RbHI2 (I4/mcm) was studied in r²SCAN+D3(BJ)-ATM, where its ε_∞ (isotropic average) equals 3.262, its n_∞ (orientational average) equals 1.806 and its birefringence (n_e − n_o) equals -0.251.
Within PBEsol, ScBi2InO6 (scandium bismuth indium oxide) (R3) is found to have an ε_∞ (isotropic average) of 6.077, a n_∞ (orientational average) of 2.465 and a birefringence (n_e − n_o) of -0.096.
Within PBEsol, cadmium thioindate (I-42m) (under +1.5% shear between [001] and [100]) (remark: doubtful) is found to have an ε_∞ (isotropic average) of 6.348 and a n_∞ (orientational average) of 2.520. In experiments on unstrained CdIn2S4 (Fd-3m), the electronic permittivity is 6.5 and the refractive index is 2.55.
Within LDA, LuYPAsO8 (I-4m2) is found to have an ε_∞ (isotropic average) of 3.494, a n_∞ (orientational average) of 1.869 and a birefringence (n_e − n_o) of 0.108.
Within PBEsol, Y2SeS2 (C2/c) is found to have an ε_∞ (isotropic average) of 6.823 and a n_∞ (orientational average) of 2.612.
Within PBEsol, Zn2Ga2O5 (zinc gallium oxide) (R3m) (remark: doubtful) is found to have an ε_∞ (isotropic average) of 4.600 and a n_∞ (orientational average) of 2.145.
Within PBEsol, MgZrIrGa (F-43m) (remark: doubtful) is found to have an ε_∞ (isotropic average) of 20.07 and a n_∞ (orientational average) of 4.480.
RbKO2 (rubidium potassium oxide) (C2/c) was studied in r2SCAN, where its ε_∞ (isotropic average) equals 2.533 and its n_∞ (orientational average) equals 1.592.
Within PBEsol, KLiSnS2 (potassium lithium tin sulfide) (C2/m) is found to have an ε_∞ (isotropic average) of 5.018 and a n_∞ (orientational average) of 2.240.
Bi2Na2O2SSe (P4mm) (uniaxial strain ∥ [001]: -1.5%) was studied in PBEsol (remark: doubtful), where its ε_∞ (isotropic average) equals 8.417 and its n_∞ (orientational average) equals 2.901.
Within PBEsol, InNa2AsI6 (R3) (remark: doubtful) is found to have an ε_∞ (isotropic average) of 8.536 and a n_∞ (orientational average) of 2.922.
RbKHgTe (I-4m2) was studied in PBEsol, where its ε_∞ (isotropic average) equals 6.765, its n_∞ (orientational average) equals 2.601 and its birefringence (n_e − n_o) equals -0.003.
Within HLE16, Cd3ZnS2Te2 (Fmm2) is found to have an ε_∞ (isotropic average) of 5.342 and a n_∞ (orientational average) of 2.311.
InSb2S (P-1) (lattice parameters set to InSb2Se values) was studied in PBEsol (remark: doubtful), where its ε_∞ (isotropic average) equals 14.52 and its n_∞ (orientational average) equals 3.811.
Cs3RbCu2P2 (cesium rubidium copper phosphide) (Pm) (-1.2% equibiaxial strain in (100)) was studied in r²SCAN+D4 (remark: doubtful), where its ε_∞ (isotropic average) equals 6.117 and its n_∞ (orientational average) equals 2.473.
Within EV93, Au2ZnCl4 (gold zinc chloride) (I-42m) is found to have an ε_∞ (isotropic average) of 3.972 and a n_∞ (orientational average) of 1.993.
Rb4H2O2BrCl (Pm) was studied in r²SCAN+D3(BJ)-ATM, where its ε_∞ (isotropic average) equals 2.390 and its n_∞ (orientational average) equals 1.546.
CaAg2Se2 (calcium silver selenide) (P-3m1) (lattice parameters set to SrAg2Se2 values) was studied in r2SCAN (remark: doubtful), where its ε_∞ (isotropic average) equals 7.164 and its n_∞ (orientational average) equals 2.676.
double perovskite ScNaCs2Br6 (Fm-3m) was studied in PBEsol, where its ε_∞ (isotropic average) equals 3.409, its n_∞ (orientational average) equals 1.846, its birefringence (n_e − n_o) equals 0.000 and its wavenumber of the lowest-lying optical phonon at the Brillouin zone centre (negative if imaginary) equals 13.06 cm-1.
Within AM05, Mg4OTe3 (R3m) (remark: doubtful) is found to have an ε_∞ (isotropic average) of 5.656 and a n_∞ (orientational average) of 2.378.
Within PBEsol, CsRbZnTe (I-4m2) is found to have an ε_∞ (isotropic average) of 6.803, a n_∞ (orientational average) of 2.608 and a birefringence (n_e − n_o) of -0.001.
Within LDA, CaGeF6 (R-3m) is found to have an ε_∞ (isotropic average) of 2.377, a n_∞ (orientational average) of 1.542 and a birefringence (n_e − n_o) of 0.035.
Within r²SCAN+D3(BJ)-ATM, AlZnBO4 (I-4) (at 4 gigapascals) is found to have an ε_∞ (isotropic average) of 2.978, a n_∞ (orientational average) of 1.726 and a birefringence (n_e − n_o) of -0.005.
LiCaBr3 (lithium calcium bromide) (R3c) was studied in PBEsol, where its ε_∞ (isotropic average) equals 3.408, its n_∞ (orientational average) equals 1.846 and its birefringence (n_e − n_o) equals -0.001.
Within r²SCAN+D3(BJ)-ATM, Cs2SI4Br2 (I4/mmm) (remark: doubtful) is found to have an ε_∞ (isotropic average) of 5.535 and a n_∞ (orientational average) of 2.353.
yttrium digermanate (C2/m) was studied in r2SCAN, where its ε_∞ (isotropic average) equals 3.272 and its n_∞ (orientational average) equals 1.809. In experiments on Y2Ge2O7 (P41212), the refractive index is 1.84.
MgCd2ZnTe4 (magnesium cadmium zinc telluride) (R3m) was studied in r²SCAN+D4, where its ε_∞ (isotropic average) equals 6.867 and its n_∞ (orientational average) equals 2.620.
Within HLE16, NaH3N3C3O3Cl (R3m) (-1.5% biaxial strain in the (0001) plane) is found to have an ε_∞ (isotropic average) of 2.100, a n_∞ (orientational average) of 1.449 and a birefringence (n_e − n_o) of -0.242.
Al2Ga2Ba2Se5S3 (P1) was studied in PBEsol, where its ε_∞ (isotropic average) equals 5.578 and its n_∞ (orientational average) equals 2.362.
Within PBEsol, lanthanum orthoniobate (Cmc2_1) is found to have an ε_∞ (isotropic average) of 5.542 and a n_∞ (orientational average) of 2.354. When LaNbO4 (fergusonite, C2/c) is measured, the refractive index is 2.077 (single crystal, least principal value).
Within r²SCAN+D4, Ga5Al3C2O8 (P1) is found to have an ε_∞ (isotropic average) of 3.527 and a n_∞ (orientational average) of 1.878.
Within r2SCAN, Li2Ba2ZrS5 (lithium barium zirconium sulfide) (C2/m) (+1% equibiaxial strain in (001)) is found to have an ε_∞ (isotropic average) of 5.339 and a n_∞ (orientational average) of 2.311.